DFT results

1. CuSi2P3 (space group Imm2, No. 44): PBEsol, Reuss's bound at 300 K B_R (300 K, PBEsol) 102.3 GPa
2. BaMg2Se3 (space group Cc): DFT (PBEsol) calculated smallest direct gap 2.06 eV
3. aluminium sulphide (space group R-3c, No. 167): r2SCAN+rVV10 conduction-band effective mass 0.48 m_0
4. Li4MoO5 (space group P-1): HSE06, of the electrons alone, at long wavelengths refractive index anisotropy (Δn) 0.111, refractive index n 1.933
5. Cs2SiAs2 (space group Ibam, No. 72): GW (G0W0 from r2SCAN) calculated energy gap 2.26 eV
6. iron arsenide sulfide (space group P2_12_12, No. 18): r2SCAN meta-GGA formation enthalpy -0.27 eV/atom
7. Zn2GeSe4 (space group I-42m, No. 121): HSE06 hybrid DFT calculated energy gap 2.55 eV
8. Na3MoO3F3 (space group R3, No. 146): r2SCAN, an upper bound energy gain from the polar distortion 357.4 meV atom⁻¹, energy barrier for polarization reversal 357.4 meV atom⁻¹